Simulation summary

one Cl2 molecule on free-standing graphene with a six-atom hole (one ring) whose 6 rim atoms are replaced by O, in its well within the opening by r2SCAN+rVV10 -> mean outward in-plane relaxation of the nearest atoms around the opening, away from the guest 0.02 angstrom, maximum displacement magnitude u_max among sheet atoms 0.02 angstrom, total magnetic moment 0.00 μB
amorphous SiO₂ with 4.1 OH/nm², bis(2,4-dimethylpentadienyl)ruthenium adsorbed on a full inhibitor layer of acetic acid (bound by AcOH + OH* → C2H3O2* + H2O; 3.4 per nm²), 1.45 nm² cell by rev-vdW-DF2//r2SCAN+rVV10 (remark: not checked against measurements; one patch of a glass that a learned potential made; the slab has a lower form) -> E_ads of the molecule (negative = bound) -0.68 eV
the reaction CH2OH* → CHOH* + H* on Al/Rh-terminated RhAl(110) by r2SCAN+rVV10//rev-vdW-DF2 (remark: not checked against measurements) -> reaction energy for separately adsorbed reactants and products 0.11 eV
isolated neutral Zn–Hf atom pair, lowest electronic state found, relative to the separate atoms by scalar-relativistic PBE0 (remark: not checked against measurements; lacks spin-orbit coupling, which matters here) -> two-body interaction energy at 1 Å separation 156.2 eV, two-body interaction energy at 1.1 Å separation 98.65 eV, two-body interaction energy at 1.2 Å separation 63.24 eV, two-body interaction energy at 1.3 Å separation 41.12 eV, two-body interaction energy at 1.4 Å separation 27.23 eV, two-body interaction energy at 1.5 Å separation 18.35 eV
hydroxylated monoclinic HfO₂(1̄11) with 2.3 terminal and 2.3 bridging OH/nm², reaction O-H* + (O)2Hf(NMe2)2* → (O)3Hf(NMe2)* + HNMe2 (later ligand exchange; following O-H* + Hf(NMe2)4 → O-Hf(NMe2)3* + HNMe2 and then O-H* + O-Hf(NMe2)3* → (O)2Hf(NMe2)2* + HNMe2; the grafted Hf is bonded to four O of the surface), 1.31 nm² cell by r2SCAN+rVV10 -> q_B(reacting O, TS) -1.34 e, q_B(reacting H, TS) 0.56 e, q_B(reacting Hf, TS) 2.56 e, q_B(reacting N, TS) -1.25 e
gaseous CuBr2, name: copper dibromide by binary-encounter-Bethe (BEB) theory on Hartree-Fock orbitals with an ωB97M-V threshold (remark: not checked against measurements; Hartree-Fock's electronic state may differ from DFT's) -> electron-impact TICS at 12 eV 0.672 Å², electron-impact TICS at 15 eV 2.58 Å², electron-impact TICS at 20 eV 5.33 Å², electron-impact TICS at 30 eV 8.50 Å², electron-impact TICS at 50 eV 10.7 Å², electron-impact TICS at 70 eV 10.9 Å²
the reaction CH3CH2C* → CH3CHC* + H* on Mo(110) by rev-vdW-DF2 (remark: not checked against measurements) -> reaction energy for separately adsorbed reactants and products -0.18 eV
a-InGaZnO₄ (cooling rate 3 K/ps), Ga atom (bonded to 4 O; 2.81 Å from the defect) at interstitial H (charge -1; as a hydroxyl; nearest metals In at 2.5 Å, Zn at 2.6 Å, In at 2.6 Å, Ga at 2.8 Å and Zn at 2.8 Å) by LAK on r2SCAN geometries (remark: such values missed their lab check; a learned potential made the glass; it may ionize in a larger cell; metals trap two of the electrons, and in HSE06 such forms are almost never as stable as charge +1) -> quadrupole interaction constant C_Q of the ⁷¹Ga nucleus 22.4 MHz
(0001) face of beta-Si₃N₄ bearing 6.0 NH₂ and 6.0 NH species per square nanometre, C atom (in a molecule with no bond to the surface; bonded to H and 2 O) of intact adsorbed HCOOH, coverage 0.67 per nm² by r2SCAN+rVV10 -> bond length d(C-H) 1.10 angstrom, shortest C-O bond distance 1.22 angstrom, largest bond length d(C–O) 1.31 angstrom, height above the topmost non-hydrogen atom of the adsorbate-free surface 2.7 angstrom
Al₂O₃(0001) (α phase, clean surface), C atom (in C2H7Si; bonded to 3 H and Si; one of 2 alike) of reacted SiHMe3 (split into C2H7Si (on Al and O) and CH3 (on Al)), coverage 0.73 per nm² by r2SCAN+rVV10 (remark: other products may be lower) -> bond length d(C-H) 1.09 angstrom, bond length d(C-Si) 1.86 angstrom, height above the topmost non-hydrogen atom of the adsorbate-free surface 2.8 angstrom
180° domain wall parallel to (314̄0) in GaN (wurtzite, P6_3mc), an IDB* with a kink every 3½ cells, whose step moves those kinks, at +1% biaxial strain across the polar axis by LDA on r2SCAN+rVV10 geometries (remark: not checked against measurements) -> E_DW 364.8 mJ/m², Peierls barrier of the domain wall per unit area 144.7 mJ/m²
O at the coincidence interface of Cu(111) with Si-terminated 3C-SiC(111), substituting on the most open Cu site, one solute atom per 0.72 nm², matched at 13:9 surface cells, rotated by 13.9°, SiC strained by -1.4% and -1.4% by r²SCAN (remark: not checked against measurements; an idealized interface, with no sites tried inside the SiC; the solute relaxes over 1 Å off that site) -> impurity segregation energy, bulk Cu interstitial site as zero (negative = exothermic segregation) -2.43 eV
wurtzite AlN with Sc on 25% of the cation sites, with the dopants filling whole columns along c, stress-free, Al36Sc12N48 cell by HSE06 on r2SCAN+rVV10 geometries (remark: this method missed its lab check) -> theoretical band gap (counting any defect levels) 4.76 eV
nickel monosilicide in #62, vacancy-assisted magnesium migration, on Si's site, paired with a vacancy of Si, axes b < a < c by r²SCAN (remark: not checked against measurements) -> impurity–vacancy binding energy (positive if attractive) -0.01 eV
clean (111) surface of copper, reaction [C4H10O3P]* + Ru(dmbd)(CO)3 → [C4H10O3P]Ru(dmbd)(CO)2* + CO (Ru(dmbd)(CO)3 = tricarbonyl(2,3-dimethylbutadiene)ruthenium) at a full inhibitor layer of butylphosphonic acid (bound by BuPO3H2 → PC4H10O3* + ½ H2; 5.4 per nm²), less one molecule per cell,, 1.48 nm² cell by rev-vdW-DF2//r2SCAN+rVV10 (remark: not checked against measurements; from a constrained structure, not a true saddle; the reference layer relaxed to a lower form) -> transition-state energy referenced to the reactants at infinite separation 3.20 eV, reaction barrier from the adsorbed state 3.58 eV
Si(OEt)4 adsorbed on bare monoclinic ZrO2(-111), coverage 0.75 per nm², intact by r2SCAN+rVV10 (remark: not checked against measurements) -> energy of adsorption, negative when adsorption is favorable -3.19 eV
pristine ruthenium (0001) substrate, N atom (in H3N2; bonded to H and N, and to 2 Ru of the surface) of the adsorbed product of the step N2H4 → NHNH2* + H* (N2H4 dissociates at a bond to H), coverage 0.99 per nm² by PBEsol ΔSCF on r2SCAN+rVV10 geometries (remark: not checked against measurements; the product may have lower forms) -> N 1s core-level shift (CLS) referenced to N with 2 H and one N as neighbors in the free N₂H₄ molecule, with the surface's pre-adsorption work function added -1.42 eV
bare GaN(101̄0) with an in-plane strain of +3.0%, neutral Si atom on Ga's site, 1.40 nm² cell by r2SCAN+rVV10 (remark: this method missed its lab check; may include the trapping of the dopant's carrier) -> surface segregation energy referenced to layer 6, negative if favored -0.15 eV, ΔE_seg from layer 6 to layer 2, negative when the atom prefers layer 2 -0.93 eV, energy change on moving the atom from the sixth layer to the third layer -0.05 eV, segregation energy to the 4th atomic layer from the 6th (negative = energetically favored) -0.20 eV
CH₂C(CH₂)NC(ads) → CH₂CCH₂(ads) + CN(ads) on δ-Ni₂Si(100) with Ni termination, axes b < a < c by harmonic transition-state theory on optB88-vdW//rev-vdW-DF2 (remark: the same calculation in rev-vdW-DF2 missed its lab check on barriers) -> log10 of the rate constant of the forward reaction in s⁻¹ at 200 °C 0.5, log10 of the rate constant of the forward reaction in s⁻¹ at 300 °C 2.9, log10 of the rate constant of the forward reaction in s⁻¹ at 400 °C 4.5, log10 of the reverse rate constant in s⁻¹ at 300 °C, per site at unit coverages 2.7
rutile SnO2 in P42/mnm, W on Sn's site, charge +2 by r²SCAN -> O Bader charge averaged over 4 atoms located 1.9 Å from the center of the defect -1.19 e, O Bader charge averaged over 2 atoms located 2.0 Å from the center of the defect -1.21 e, Sn Bader charge averaged over 2 atoms located 3.2 Å from the center of the defect 2.57 e, O Bader charge averaged over 4 atoms located 3.6 Å from the center of the defect -1.27 e, Sn Bader charge averaged over 3 atoms located 3.7 Å from the center of the defect 2.58 e
elemental silver in #225, substrate-free layer, 0.44 nm thick, parallel to the (110) plane, 3 atomic layers by PBEsol + non-self-consistent spin-orbit coupling on rescaled r2SCAN geometries -> density of states at the Fermi level 0.299 states/(eV atom)
H_i defect in amorphous In-Ga-Zn oxide, cation ratio In:Ga:Zn = 1:2:1, charge +1, as a hydroxyl whose O is bonded to Zn at 2.02 Å, Zn at 2.19 Å, In at 2.21 Å, with the next O 1.95 Å from H by r²SCAN (remark: a learned potential made the glass; this method's wavenumbers just missed their lab check) -> O-H stretching mode frequency (harmonic) 3482 cm-1, O-H bond length 0.978 angstrom, Bader net charge on hydrogen 0.60 e
p(2×2)-reconstructed Si(100) (initially bare, buckled dimers) after an uptake of 10.2 Cl atoms nm⁻², one impact of a neutral 25 eV Ar atom, incident along the normal, aimed at a point 0.1 Å from the highest Si atom, on a line that passes 1.85 Å from Cl 1.0 Å above the top and 0.10 Å from Si at the top, slab at 0 K, depths below the host's highest atom, negative above it by r2SCAN molecular dynamics (remark: one trajectory, not a mean) -> projectile kinetic energy at 1.2 fs 25.02 eV, projectile kinetic energy at 7.1 fs 24.92 eV, projectile kinetic energy at 13.1 fs 24.00 eV, projectile kinetic energy at 19.2 fs 20.12 eV, projectile kinetic energy at 26.5 fs 9.98 eV, projectile kinetic energy at 30.4 fs 3.60 eV
dissociation of cyclo[C(CH₂CH₃)(SiCl₃)CHCHCHCH]* into cyclo[C(CH₂CH₃)(SiCl₂)CHCHCHCH]* and Cl* on the Si-terminated IrSi(011) surface (axes b < a < c) by RPBE//rev-vdW-DF2 (remark: not checked against measurements) -> reaction energy for separately adsorbed reactants and products -1.34 eV
bare TiN(100) slab, reaction AlMe3 → C3H8Al* + H* (by C-H scission, on the surface's metal atoms; AlMe3 = trimethylaluminium), 1.16 nm² cell, gas at 10 Pa by transition-state theory on optB88-vdW//r2SCAN+rVV10 (remark: r2SCAN+rVV10 missed its lab check on sticking probabilities; assumes that the H is carried off) -> log10 of the net turnover frequency in s⁻¹ at 150 °C, neglecting competing reactions -8.0, log10 of the net turnover frequency in s⁻¹ at 250 °C, neglecting competing reactions -4.0, log10 of the net turnover frequency in s⁻¹ at 350 °C, neglecting competing reactions -1.9, log10 of the net turnover frequency in s⁻¹ at 450 °C, neglecting competing reactions -1.8
gas-phase reaction Ni(CH2CHCH2)2 → Ni(CH2CHCH2) + CH2CHCH2 by rev-vdW-DF2//PBE0-D3(BJ) (remark: not checked against measurements) -> 298 K enthalpy of reaction 355.7 kJ/mol
the gas-phase dissociative electron attachment e⁻ + POCl3 → POCl2⁻ + Cl by CCSD(T)//ωB97X-D3(BJ) (remark: not checked against measurements) -> 0 K thermochemical limit for the reaction 0.01 eV
gaseous Ti(C9H18N2O)2 (C9H18N2O has SMILES CC1(C)C[N-]CCOCC[N-]C1), from the crystal with space group P21/c, 4 formula units per primitive cell, hypothetical packing copied from the Zr analogue by r2SCAN on an unrelaxed geometry taken from a crystal -> energy of the S = 1 state relative to the S = 0 state 161 kJ/mol
Al(111) slab, initially bare, with N surface coverage of 10.9 atoms per square nanometre, reaction 1/2 N2(g) → N(surface), 0.83 nm² cell by r2SCAN+rVV10 (remark: this method missed its lab check; a rebuilt layer, which a real surface needn't reach) -> mean ΔE_rxn from zero up to this coverage -2.04 eV, mean ΔE_rxn from 7.3 nm⁻² up to this coverage -2.55 eV
isolated neutral Ti–Rh atom pair, lowest electronic state found, head-on collision, by centre-of-mass energy by scalar-relativistic MP2 (remark: not checked against measurements; far from CCSD(T), as second order isn't enough) -> r_min(E = 30 eV) 1.205 angstrom
clean (111) surface of platinum, reaction Mo(NMe2)4 → Mo(NMe2)3* + NMe2* (Mo(NMe2)4 = tetrakis(dimethylamido)molybdenum), 1.07 nm² cell by r2SCAN+rVV10 (remark: crowded by its periodic images; its electronic state is in doubt; other bonds change too) -> d_TS(Mo–N) of the bond cleaved in the reaction 2.73 angstrom, lower bound on the magnitude of the imaginary vibrational frequency at the transition state 43 cm-1
alpha-tellurium dioxide in #92, magnesium in an interstitial position (Mgᵢ) by r²SCAN (remark: this charge state isn't settled) -> Mg–O nearest-neighbour bond length for charge +2 1.93 angstrom, Mg–O nearest-neighbour bond length for charge -2 1.92 angstrom